Simulation summary

When LaPtBi (P63mc) is calculated with r2SCAN+SOC, the near-Fermi-level density of states (DOS, window half-width ≈ 0.4 eV) is 0.291 states/eV per atom.